DFT results

Within HSE, HfZrSiGeO8 (space group I-4m2) is found to have a calculated energy gap of 6.73 eV.
Within r²SCAN, a neutral Nb vacancy (site 1 of 3) in NbMo (space group Cmm2) (24-atom cell) is found to have a DOS near E_F (about ±0.4 eV) of 0.754 states/eV per atom.
Within PET-OMat-S (machine-learned potential), the (11-20) surface of Zr2RuFeSe2 (space group R3m) (4.2 Å film) is found to have a surface energy σ of 1.11 J/m².
Rb₂LiRhCl₆ (space group P3̄m1, #164) was studied in BLYP, where its calculated direct band gap equals 1.768 eV.
Within rVV10, a two-dimensional crystal of GeSb₂Te₄ (space group R3m, #160) (1 layer) (remark: doubtful) is found to have a VBM depth below vacuum of 4.68 eV.
A (010)-oriented surface of TiNbGe₂ (space group Cmmm, #65) (7.0 Å film) was studied in GGA-PBE, where its WF equals 4.08 eV.
The (001) surface of W2MoSi6 (space group C222) (6.6 Å film) was studied in r2SCAN+D3(BJ), where its WF equals 4.25 eV.
The (100) surface of Ruddlesden–Popper Cs2CdCl4 (space group I4/mmm) (8.1 Å film) was studied in GGA-PBE, where its VBM depth below vacuum equals 5.83 eV.
Within MACE-MPA-0 (machine-learned potential), Nb2CN (space group R-3m) is found to have a ΔE_f of -0.78 eV/atom.
Within WC, a (001)-oriented surface of perovskite MgGeO₃ (space group Pnma, #62) (7.4 Å film) is found to have an EA of 4.81 eV.
Within SevenNet-l3i5 (machine-learned potential), the point defect Cd_Al (site 1 of 2) in β-AlF₃ (1 in 6) is found to have a substitutional energy of 7.95 eV.
Within optB88-vdW, the point defect Va_Sb⁰ (site 1 of 4) in ordered Sb₂Se₁.₅Te₁.₅ (space group P1, #1) (30-atom cell, from the pure elements) (remark: doubtful: it includes the strain energy of another functional's geometry) is found to have a formation energy of 0.95 eV.